According to MACE-MPA-0 (machine-learned potential), Mg2Y2O5 (space group P63/mmc) has a ΔEf of -3.1 eV per atom.

According to rMS-RPBEl, cubic HfRhCoGa (space group F-43m, no. 216) (remark: doubtful: it includes the strain energy of another functional's geometry) has a ΔEf of -0.7 eV per atom.

According to DFT-HSE06, rhombohedral TlInMnSnI6 (space group R3, no. 146) has a ΔEf of -0.7 eV per atom.

At the DFT-HSE06 level, Hf2Mo3 (space group R-3m) shows a ΔEf of 0.0 eV per atom.

According to DFT (LDA), trigonal Pb2CdBeS4 (space group P3m1, no. 156) (remark: doubtful: it includes the strain energy of another functional's geometry) has a ΔEf of -0.5 eV per atom.

According to DFT-PBEsol, tetragonal LiCa2RuO6 (space group I4/m, no. 87) has a ΔEf of -1.9 eV per atom.

According to vdW-DF-cx, monoclinic As2SSe2 (space group C2/m, no. 12) has a ΔEf of -0.2 eV per atom.

According to MACE-MPA-0 (machine-learned potential), rhombohedral Mo2Hf2C3 (space group R3m, no. 160) has a ΔEf of -0.4 eV per atom.

At the PET-MAD-S 1.6 (machine-learned potential) level, orthorhombic ScTi2In3 (space group Cmmm, no. 65) shows a ΔEf of -0.3 eV per atom.

At the MS-B86bl level, V4N3 (space group I4/mmm) shows a ΔEf of -0.9 eV per atom.

According to PET-OMat-S (machine-learned potential), trigonal LuHBrI (space group P-3m1, no. 164) (P-3m1 atomic arrangement with 15% mixed pairs) (remark: doubtful: it includes the strain energy of another functional's geometry) has a ΔEf of -1.4 eV per atom.

According to DFT-PBEsol, monoclinic VMoCr2C2 (space group Pm, no. 6) has a ΔEf of -0.3 eV per atom.